Simulation summary

formula  space group  system  method  remark  result
TlCdPCl6  P312  -  r²SCAN  -  ρ_calc 3.527 g/cc; mean distance to the closest neighbouring atom 2.542 angstrom; unit-cell parameter a 6.573 angstrom; length of lattice vector c 7.052 angstrom; average P-site bond length (6 nearest neighbors) 2.436 angstrom
InLuSe2  Cm  -  GGA-PBEsol  doubtful: it relaxed to a cell whose proportions differ from the given one's by over 8%  Voigt–Reuss–Hill shear modulus 23.76 GPa; polycrystalline Young's modulus (Hill) 60.21 GPa; elastic stiffness coefficient c11 70.81 GPa; elastic stiffness coefficient c12 23.74 GPa; elastic stiffness coefficient c13 27.79 GPa
Al2PAs  Pmc2_1  uniaxial [100] strain of +0.5%  GGA-PBEsol  -  strain energy E_s 0.179 meV atom⁻¹; uniaxial tensile stress (negative in compression) 0.563 GPa
Ra2YMoO6  Fm-3m  -1.5% biaxial strain in the (001) plane  GGA-PBEsol  -  lowest ω_opt(Γ) (< 0 if imaginary) 86.66 cm^-1